First-principles data

1. D019 AlMg₃: GGA-PBEsol volume 20.5 Å³ per atom